Computed values

At the PBE+D3(BJ) level, MoVS4 (space group P-6m2) (+1.5% biaxial strain in the (0001) plane, other dimensions held) shows a net spin moment of 0.13 μ_B/atom.
According to PBE+U, K2MnV4O13 (space group I4mm) has a net spin moment of 0.15 μ_B/atom.
According to DFT (r2SCAN), LaFeO3 (space group Pm-3m) has a net spin moment of 0.73 μ_B/atom. When LaFeO3 (orthorhombic perovskite, Pnma) is measured, the saturation moment per atom is 0.0088 μB (single crystal, in a saturating field, weak ferromagnetic moment of canted antiferromagnet, bulk).
According to DFT (r2SCAN), FeAu2Ni (space group P4/mmm) (remark: not the ground state) has a net spin moment of 0.98 μ_B/atom.